DFT results

[rigid-ion Morse (force field)] calcium magnesium dioxide (CaMgO2) (space group Pmmn, #59), ε_biax = +2.4% in the (001) plane: V/N = 12.0 A^3/atom
[DFT (PBEsol)] Hg2Mg2Se3Te (space group R3m, #160), ε_biax = +2% in the (11-20) plane: V/N = 29.7 A^3/atom
[HSE06 hybrid DFT] ScZn2 (space group P6/mmm, #191), ε_biax = -2% in the (0001) plane: V/N = 17.1 A^3/atom
[r2SCAN+rVV10] AsBiLu2O8 (space group C2, #5), ε_biax = -2.4% in the (001) plane: V/N = 11.6 A^3/atom